Computed values

| Compound | Space group | Method | Remark | net spin moment [Bohr magnetons per atom] |
|---|---|---|---|---|
| Li2CaB6Te2 | Aea2 | r²SCAN+rVV10 | - | 0.00 |
| triclinic As1 Ir1 S3 | P1 | r²SCAN+rVV10 | - | 0.00 |
| orthorhombic Co1 Fe1 Si1 | Pnma | DFT-r2SCAN | - | 1.08 |
| orthorhombic Pd3 Si3 Ti1 | Pnma | DFT-r2SCAN | - | 0.00 |
| trigonal Ge1 Ni3 S5 | P-3m1 | r²SCAN+rVV10 | - | 0.17 |
| monoclinic C3 Sn1 Sr2 | P21/m | r²SCAN+rVV10 | - | 0.00 |
| monoclinic Co1 Ge1 Mo1 Se6 | P21/c | r²SCAN+rVV10 | - | 0.00 |
| trigonal Ge3 N3 Y1 | P-31m | DFT-r2SCAN | - | 0.00 |
| MnCoAl2 | P4/mmm | DFT-r2SCAN | the magnetic order is undecided | 0.64 |
| CsHgF2 | P4/nmm | DFT-r2SCAN | - | 0.00 |
| orthorhombic Ni3 P3 S5 Sc7 | Pmm2 | DFT-r2SCAN | - | 0.00 |
| orthorhombic Si5 Y1 | Immm | DFT-r2SCAN | - | 0.00 |
| YAl4N5 | Pca21 | DFT-r2SCAN | - | 0.00 |
| rhombohedral Ga1 Sn5 Sr1 | R-3m | DFT-r2SCAN | - | 0.00 |
| orthorhombic Cu1 Mo1 N4 Zr2 | Cmc21 | DFT-r2SCAN | - | 0.00 |
| YFeScCrN4 | Cm | DFT-r2SCAN | - | 0.00 |
| cubic Fe3 Ru4 Sc8 | Pm-3m | DFT-PBEsol | - | 0.14 |
| orthorhombic Au2 Mo1 O6 Pt1 | Pbca | DFT-r2SCAN | - | 0.00 |
| monoclinic Al2 Cu2 O5 | C2/m | DFT-r2SCAN | - | 0.00 |
| Cu8Cr4Ge7O24 | P-3m1 | r²SCAN+U | - | 0.00 |
| orthorhombic Co1 Mo1 Ni1 S4 | Pmmn | r²SCAN+rVV10 | - | 0.00 |
| tetragonal Li1 O2 Ti1 | I41/amd | DFT-r2SCAN | - | 0.00 |
| tetragonal Mo2 O4 Sr1 | P4/mmm | r²SCAN+rVV10 | - | 0.00 |
| orthorhombic Cs6 Ge8 Mg1 | Pnnm | DFT-HSE06 | - | 0.00 |
| orthorhombic Ni5 Sr1 | Pnma | DFT-r2SCAN | - | 0.47 |
| tetragonal Ga1 O1 Sc1 | I4/mmm | DFT-r2SCAN | - | 0.00 |
| orthorhombic Cr6 Ru1 | Fmmm | DFT-r2SCAN | - | 0.00 |
| orthorhombic Cu1 S4 Sb1 Ti1 | Pmn21 | r²SCAN+rVV10 | - | 0.00 |
| tetragonal Fe1 Mg2 W1 | P4/nmm | DFT-r2SCAN | the magnetic order is undecided | 0.68 |
| monoclinic B2 Ba2 O6 Sr1 | C2/m | DFT-r2SCAN | - | 0.00 |
| Ag3InHfO5 | Cc | DFT-r2SCAN | - | 0.00 |
| rhombohedral B14 Ca2 Hf7 O42 Sr5 | R3 | PBE0 | - | 0.00 |